Calculated properties

TaGeSi in I4mm, +1.5% biaxial strain in the (001) plane, other dimensions held
functional: DFT (PBE)
density of states within about 0.2 eV of the Fermi level: 0.298 states/eV per atom
mean Fermi velocity: 7.508 10⁵ m/s
energy relative to the unstrained cell: 7.944 meV/atom
mean in-plane stress, positive in tension: 5.339 GPa

Al7Ni3 in Im-3m, no. 229
functional: DFT-LDA
volume: 14 Å³ per atom

AlAsGaSb in P3m1, no. 156, (0001) biaxial strain, ε = -1%
functional: SCAN
electron effective mass: 0.40 electron masses

CdFMgN in P3m1, no. 156
functional: rSCAN
volume: 15 Å³ per atom

Co4MnNi3 in P-4m2, no. 115
functional: DFT (PBEsol)
magnetic moment: 1.4 μB per atom

S2Se3Sn8Te3 in Pmm2, no. 25
functional: DFT (PBE)
lattice constant a: 4.354 Å
lattice constant b: 8.703 Å
lattice constant c: 12.57 Å
density: 5.695 g/cm³
mean distance to the nearest neighbour: 2.877 Å

ScCoBC in P4mm
functional: MACE-MPA-0 (machine-learned potential)
shear modulus (Hill average): 54.78 GPa
Young's modulus (Hill average): 148.6 GPa
elastic constant C11: 277.6 GPa
elastic constant C12: 121.5 GPa
elastic constant C13: 102.5 GPa
elastic constant C33: 350.1 GPa

CdHg2Te5Zn2 in Imm2, no. 44, +2.25% [100] uniaxial strain, lateral dimensions fixed
functional: r2SCANh
computed band gap: 0.9 eV